DFT results

[GW (G0W0@PBEsol)] Ag2F6HgMg in R-3: computed band-gap energy = 3.39 eV
[LDA (VWN)] β1-Cu3Al in Fm-3m: DOS near E_F (about ±0.2 eV) = 0.268 states/eV per atom, ⟨v_F⟩ = 11.76 10⁵ m/s
[r2SCAN] InLu2O6Sn3 in C2/m: volume per atom = 16.3 Å3/atom
[OFR2] NRu2 in Pnnm, in the Ru2C lattice: DOS near E_F (about ±0.4 eV) = 0.874 states/eV per atom
[HSE06] Ba2LaTaO6 in R-3, +1.6% uniaxial strain along [1-100]: c = 14.83 angstrom, D_calc = 7.097 g/cm3, ⟨d_NN⟩ = 2.185 angstrom, average lateral strain = -0.623 %
[PBEsol] Al2InNP2 in Imm2: electron band mass = 0.16 m0
[vdW-DF2] BMg3N3 in P6_3/m, under 6 GPa: computed minimum vertical band gap = 3.067 eV
[MACE-MPA-0 (machine-learned potential)] Ag2AuCu in P4/mmm: bulk modulus B_0 = 102 GPa